PBE0-D3(BJ)//ωB97X-D3(BJ) run on electron-impact fragmentation of SnClI gas into the cation SnCl⁺ and the atomic anion I⁻ (remark: not checked against measurements) finished: thermochemical threshold energy at 0 K = 6.98 eV